First-principles data

We ran rigid-ion Morse (force field) on SnSi2O6 (C222, orthorhombic) (remark: doubtful: the cell and its end members may not have kept one structure) and found that its energy of mixing from SiO2 and SnO2 in the P6222 structure is 15.36 meV/atom.